DFT results

Ta2S5 (space group I4/mmm, #139) by rSCAN (remark: doubtful: it includes the strain energy of another functional's geometry) => formation energy from the elements -0.67 eV/atom
Hf2SrPbO6 (space group Pmm2, #25) by SevenNet-l3i5+D3(BJ) (machine-learned potential) => formation energy from the elements -3.04 eV/atom
CrCsP2Se7 (space group C2, #5) by GGA-PBE => formation energy from the elements -0.42 eV/atom
SnBa2S4 (space group Ama2, #40) by GGA-PBEsol (remark: doubtful: it includes the strain energy of another functional's geometry) => formation energy from the elements -1.46 eV/atom
In4GaSb3As2 (space group Imm2) by SCAN (remark: doubtful: it includes the strain energy of another functional's geometry) => formation energy from the elements -0.22 eV/atom
Sn2HgCa (space group P4/mmm, #123) by PET-OMat-S (machine-learned potential) => formation energy from the elements -0.39 eV/atom
Au4LaNaO8 (space group I-4, #82) by MACE-MPA-0+D3(BJ) (machine-learned potential) => formation energy from the elements -1.12 eV/atom
SrFBr (space group P6_3/mmc, #194) by SevenNet-l3i5 (machine-learned potential) => formation energy from the elements -3.09 eV/atom
orthorhombic NiGe by GGA-PBE (remark: doubtful: it includes the strain energy of another functional's geometry) => formation energy from the elements -0.28 eV/atom
Li2MgIn (space group Fm-3m) by PET-MAD-S 1.6 (machine-learned potential) => formation energy from the elements -0.27 eV/atom
Al2TiLaO6 (space group Imm2, #44) by MACE-MPA-0 (machine-learned potential) => formation energy from the elements -3.13 eV/atom
VCaLiO4 (space group Cmcm, #63) by PBE+U => formation energy from the elements -2.83 eV/atom
BP (space group Fm-3m, #225) by GGA-PBEsol => formation energy from the elements 0.55 eV/atom; vs experiment: BP (phase not stated): formation enthalpy -27.6 kcal/mol (298 K, crystalline, fluorine bomb calorimetry)
HgLiC12 (space group P6/mmm, #191) by GGA-PBE => formation energy from the elements -0.12 eV/atom
Hg6PAs3 (space group R-3m, #166) by DFT-LDA => formation energy from the elements 0.32 eV/atom
TiAl2SrO6 (space group R32, #155) by SevenNet-0 (machine-learned potential) => formation energy from the elements -2.84 eV/atom
ZrNb5CN5 (space group P4mm) by GGA-PBE (remark: doubtful: it includes the strain energy of another functional's geometry) => formation energy from the elements -1.04 eV/atom
GaLuO3 (space group C2/m, #12) by RPBE (remark: doubtful: it includes the strain energy of another functional's geometry) => formation energy from the elements -2.63 eV/atom
AlGaS3 (space group R-3, #148) by GGA-PBE => formation energy from the elements -0.75 eV/atom
famatinite-type Cu3AsSe4 by GGA-PBE => formation energy from the elements -0.15 eV/atom; vs experiment: formation enthalpy -157.2 kJ/mol (298 K, EMF)
Ti2SnBaO6 (space group Amm2, #38) by GGA-PBEsol => formation energy from the elements -2.80 eV/atom
ZrCo4C4 (space group P4_2/nmc, #137) by GGA-PBE => formation energy from the elements 0.17 eV/atom
ZnHgSTe (space group P4/mmm) by MACE-MPA-0 (machine-learned potential) => formation energy from the elements -0.04 eV/atom
Nb2CSi (space group R-3m, #166) by SevenNet-0 (machine-learned potential) => formation energy from the elements -0.57 eV/atom